Computed values

Formula	Space group	Case	Method	Remark	Result
InGaZnO4 in a low-density amorphous state at 5.53 g/cm³	-	O atom (bonded to 1 In, 1 Ga and 1 Zn; 2.51 Å from the defect) at an O vacancy holding one H (charge -1; as H on metal; the missing O was bonded to 1 Ga and 2 Zn; nearest metals Zn at 1.8 Å, Zn at 2.5 Å, Ga at 2.7 Å, Zn at 3.4 Å and Ga at 3.8 Å)	LAK on r2SCAN geometries	such values missed their lab check; a learned potential made the glass; metals trap two of the electrons, and in HSE06 such forms are almost never as stable as charge +1	¹⁷O quadrupolar coupling constant C_Q 5.20 MHz
zinc monoxide	-	substitutional arsenic on the oxygen site, charge +1, spin 1, about C1 symmetry, nucleus: O with 4 Zn at 1.93 to 2.00 Å, 3.26 Å from the atom with the most spin, mean of 3 alike	r2SCAN on HSE06 geometries	-	nuclear quadrupole coupling constant of ¹⁷O -0.95 MHz; ∫(ρ↑ − ρ↓) dV over the atom's Voronoi cell 0.060 electrons
amorphous indium gallium zinc oxide with an atomic ratio of In:Ga:Zn = 3:1:2	-	Zn atom (bonded to 4 O; 2.54 Å from the defect) at interstitial H (charge +1; as a hydroxyl; nearest metals Zn at 2.5 Å, In at 2.7 Å, Ga at 2.8 Å, Ga at 3.0 Å and In at 3.1 Å)	r2SCAN meta-GGA	such values missed their lab check; a learned potential made the glass; the structure isn't a minimum in HSE06; the sign means little, as η is near 1	⁶⁷Zn C_Q 21.8 MHz; asymmetry parameter η of the electric field gradient tensor 0.92
adsorption layer of CO on the (210) facet of TiSi (silicon termination, cell edges b < c < a)	-	in-plane cell area 0.97 nm²	optB88-vdW//rev-vdW-DF2	not checked against measurements	integral adsorption energy per adsorbate at 10.3 nm⁻² (negative if bound) -1.15 eV; integral adsorption energy per adsorbate at 13.3 nm⁻² (negative if bound) -0.89 eV
amorphous In-Ga-Zn oxide (In:Ga:Zn = 2:1:2)	-	O atom (neighbours Ga at 1.91 Å (which has 5 O), In at 2.04 Å (5 O), In at 2.19 Å (6 O); 3.23 Å from the defect) at an O vacancy holding one H (charge -1; as H on metal; the missing O was bonded to 3 In; nearest metals In at 2.1 Å, In at 2.1 Å, In at 2.2 Å, Ga at 3.3 Å and In at 3.3 Å)	HSE06 on r2SCAN geometries	such values missed their lab check; a learned potential made the glass; metals trap two of the electrons, and in HSE06 such forms are almost never as stable as charge +1	¹⁷O quadrupolar coupling constant C_Q 5.15 MHz; asymmetry parameter η of the electric field gradient tensor 0.84
amorphous Al2O3	-	reaction Al-O + HCl → Al-Cl + H-O of one molecule with one Al-O bond, at one 1.83 Å bond picked as typical, with the attacked Al bonded to 5 O, and the leaving O to 3 Al at angles of 98° and 107° to the bond	PBE0-D3(BJ) on r2SCAN+rVV10 geometries	the same calculation in r2SCAN+rVV10 missed its lab check on reaction energies; a learned potential made the glass; other bonds change too; the search is unsure in glasses with a metal; the molecule falls apart with no barrier; the attacked bond doesn't fully break	energy of reaction from the separated gas molecule and glass, negative when energetically favored 3.36 eV
the gas-phase dissociative ionization e⁻ + TaF3 → TaF2 + F⁺ + 2 e⁻	-	-	CCSD(T)//ωB97X-D3(BJ)	not checked against measurements; a ground state's spin is unsure	thermochemical reaction threshold ΔE(0 K) 23.92 eV
the reaction Ta(CH3O)(NH3)* → Ta(NH3)* + CH3O* on N-terminated ε-TaN(10-11)	-	-	rev-vdW-DF2	-	d(Ta–O) at the transition state for the bond being cleaved 3.35 angstrom; magnitude of the TS imaginary frequency with the slab atoms held fixed 77 cm^-1; q_Bader(ads) at the TS 0.44 e; zero-point vibrational energy correction to the forward reaction barrier -0.04 eV
gas-phase reaction Hf(NH2)(OMe)3 → Hf(NH2)(OMe)2 + OMe	-	-	PBE0-D3(BJ)	-	Hf-O bond distance to the departing ligand in the reactant complex 1.919 angstrom; Wiberg-Mayer bond order to the leaving group (total) 0.96; relaxed bond force constant k_relaxed for the bond that dissociates 387 N/m; QTAIM charge of the leaving ligand in the reactant -0.68 e; De (frozen fragment geometries) 504 kJ/mol
clean Ru(0001)	-	tricarbonyl(trimethylenemethane)ruthenium adsorbed on a full inhibitor layer of pivalic acid (bound by tBuCOOH → C5H9O2* + ½ H2; 3.8 per nm²), less one molecule per cell,, A = 1.57 nm² per cell	transition-state theory on optB88-vdW//r2SCAN+rVV10	not checked against measurements; it binds more strongly between the inhibitors; with estimated vibrations	lg(k_des/s⁻¹), molecular desorption, T = 150 °C 10.6; lg(k_des/s⁻¹), molecular desorption, T = 250 °C 11.9; lg(k_des/s⁻¹), molecular desorption, T = 350 °C 12.8
loss of one H atom from adsorbed CH3C(CH2)NCCH to the Co/Si-terminated CoSi(100) surface, leaving CH3C(CH)NCCH* and H*	-	-	RPBE//rev-vdW-DF2	-	activation barrier relative to the adsorbed reactant 0.63 eV
vapor-phase conversion of PtCl2(CO) into PtH2Cl2(CO) via H2 oxidative addition	-	-	ωB97X-D3(BJ)	a species has a lower, rearranged form	entropy change of the reaction at 298 K and 1 bar -104.2 J/(mol K); ΔZPE_rxn 15.8 kJ/mol
wurtzite GaN with 33.3% In on the cation sublattice	-	(0001) layer biaxially strained by +3%, one quasi-random Ga32In16N48 structure, one polar domain	DFT-LDA	not checked against measurements	piezoelectric coefficient e33 1.41 C/m²; piezoelectric coefficient e31 -0.26 C/m²; piezoelectric coefficient e15 -0.22 C/m²; substrate-clamped piezoelectric coefficient (e31,f) -0.72 C/m²
the reaction CH3CH2CH2* → CH3CHCH2* + H* on Al/Ir-terminated IrAl(110)	-	-	optB88-vdW//rev-vdW-DF2	the same calculation in rev-vdW-DF2 missed its lab check	activation barrier relative to the adsorbed reactant 0.66 eV
V_O with added N near the a-SiO2/a-InGaZnO4 interface (model 2)	-	at a depth of 1.7 Å in amorphous SiO2 from interface 1	HSE06 hybrid DFT	one site in one model	net magnetic moment (spin only) in charge state +1 0.00 Bohr magnetons; d(N–O), shortest bond of the N atom, q = +1 1.465 angstrom; q_IAO(N), charge state +1 -0.66 e
clean Mo(110)	-	bis(ethylbenzene)molybdenum adsorbed on a full inhibitor layer of butanal (bound by butanal → C4H7O* + ½ H2; 5.9 per nm²), A = 1.54 nm² per cell	transition-state theory on r2SCAN+rVV10	not checked against measurements; with estimated vibrations	lg(k_des/s⁻¹), molecular desorption, T = 150 °C 11.8
zinc- and tin-codoped wurtzite GaN, with 4.17% and 4.17% of cation sites occupied, respectively	-	zero pressure, one Ga44Zn2Sn2N48 SQS, single-domain state	r2SCAN+rVV10	not checked against measurements	piezoelectric coefficient e33 0.83 C/m²; piezoelectric coefficient e31 -0.46 C/m²; piezoelectric coefficient e15 -0.32 C/m²; substrate-clamped piezoelectric coefficient (e31,f) -0.67 C/m²
cubic copper	Fm-3m	interstitial O paired with Ni substituting for Cu, 108-site cell, d_pair = 1.87 Å, 4 host neighbors in common, CN(O–Cu) = 5	PBEsol on rescaled r2SCAN geometries	not checked against measurements	binding energy (positive for attraction) 0.076 eV
two-atom system of uncharged Ti and Cu in free space	-	lowest-lying electronic state obtained	scalar-relativistic r2SCAN	-	energy of the highest occupied orbital at an internuclear distance of 0.5 Å -3.94 eV; energy of the highest occupied orbital at an internuclear distance of 0.6 Å -2.65 eV; energy of the highest occupied orbital at an internuclear distance of 0.7 Å -3.99 eV; energy of the highest occupied orbital at an internuclear distance of 0.8 Å -4.01 eV; energy of the highest occupied orbital at an internuclear distance of 0.9 Å -4.03 eV; energy of the highest occupied orbital at an internuclear distance of 1 Å -3.98 eV
Mg-doped rutile TiO2 with 1 Mg replacing Ti and 1 O vacancy per 8 formula units	-	coherent (110) epitaxy on IrO2, most stable of the configurations tested, Cm, axes in the ideal rutile setting with a ≤ b	DFT (PBEsol)	not checked against measurements; for one orientation of the dopants; its symmetry isn't settled	a-axis length 4.495 angstrom; lattice parameter b 4.495 angstrom; lattice parameter c 3.155 angstrom; V/f.u. 31.85 Å³; maximum deviation of the cell angles from 90° 2.2 °
clean Si(100)-p(2×2) with buckled dimers	-	band of the antisymmetric C-H stretch of CH3 bonded to N (the lower in wavenumber of 2 such; one mode per cell) at the reacting site after the step Hf(NEtMe)4 → Hf(NEtMe)3* + NEtMe*, in-plane cell area of 1.2 nm²	DFT (PBEsol)	not checked against measurements; the product may have lower forms; rough, from few k-points	in-plane infrared intensity Ix + Iy per cell 88 km/mol
monoclinic hafnium(IV) oxide	-	interstitial molybdenum atom, overall spin moment 1 μB when the defect charge is +3, 2 μB when it is +2, metastable arrangement when it is +3	HSE06 hybrid DFT	the host also self-traps holes; such values missed their lab check	0 K emission peak width (FWHM) for capture of a VBM hole by the +2 charge state 0.52 eV
HfCp(NMe2)3 adsorbed on bare W(110)	-	molecular adsorption, coverage 0.88 nm⁻²	rev-vdW-DF2	the same calculation in r2SCAN+rVV10 missed its lab check	adsorption energy E_ads (negative = exothermic) -3.05 eV
cubic columbium	Im-3m	vacancy-mediated jump of one Ge solute atom into an adjacent vacant Nb site, migration path of 2.86 Å, initial-to-final site vector (0.5, 0.5, 0.5) in crystal coordinates	PBEsol + a wind-force scattering model	the same calculation in r2SCAN missed its lab check; its sign is often wrong in transition metals	electron-wind parameter K = ρZ_wind for I ∥ jump vector, counted negative when the wind drives the atom along the electron flow 71 μΩ·cm
cubic Zr3Al	Pm-3m	substitutional Cl (Cl_Zr) in the off-centre configuration	RPBE + defect scattering theory	not checked against measurements	specific residual resistivity (dilute limit) 40.0 μΩ cm per at.%
Ti-doped Pbcn HfO2 (6.25 cat.% Ti)	-	fully relaxed, single Hf30Ti2O64 SQS	r2SCAN+rVV10	-	average volume per cation 36.02 Å³
clean Ge(001)-2×1 terminated by a monolayer of Bi	-	reaction 2 Bi (top layer) → Bi2(g) + a dimer vacancy (desorption of a group V dimer) at the two atoms of one dimer (bare Bi and bare Bi), A = 2.56 nm² per surface cell	HSE06-D3(BJ)//r2SCAN+rVV10	not checked against measurements; for the first to leave a perfect terrace	ΔE to the non-interacting products (reaction energy) 5.23 eV
Cu_W in free-standing monolayer 2H-WSe2	-	-	rev-vdW-DF2	-	most stable charge state for EF at midgap 0.00 e
α-quartz silicon(IV) oxide	-	substitutional boron on the silicon site, overall spin moment 2 μB when the defect charge is +1, 1 μB when it is 0, metastable arrangement when it is 0	DD-r2SCAN	the same atoms are lower as another defect; such values missed their lab check	ΔE_rel at q = +1, initial geometry q = 0 1.58 eV; Huang–Rhys S of the final charge state +1 after a vertical transition at the geometry of charge state 0 32; effective phonon energy ħΩ in charge state +1, along the +1/0 configuration coordinate 43 meV; ΔE_rel at q = 0, initial geometry q = +1 2.17 eV; Huang–Rhys S of the final charge state 0 after a vertical transition at the geometry of charge state +1 53; effective phonon energy ħΩ in charge state 0, along the +1/0 configuration coordinate 37 meV
gaseous RuH4(PF3)3	-	-	ωB97X-D3(BJ)	a species has a lower, rearranged form	dipole moment μ 0.34 D
Sc substituting for Al at the coincidence interface of Al3Sc(111) with Ru(0001)	-	substituting on the most compressed Al site, one antisite atom per 0.87 nm², matched at 3:13 surface cells, rotated by 16.1°, Ru strained by 2.7% and 2.7%	r2SCAN meta-GGA	not checked against measurements; an idealized interface, with no sites tried inside the Ru	segregation energy relative to a substitutional site in bulk Al3Sc (negative = favorable segregation) -0.33 eV
rutile-type TiO2 with 1 Ge substituted for Ti per 8 formula units	-	C2/m film in (110) orientation, strained 0% along both in-plane directions	r2SCAN+rVV10	not checked against measurements; for one orientation of the dopants	mean bond distance around Ti 1.950 angstrom; min. Ti bond length 1.883 angstrom; ECN of Ti 5.9; largest deviation of Ti from its ideal lattice site 0.10 angstrom; mean bond distance around Ge 1.904 angstrom; min. Ge bond length 1.888 angstrom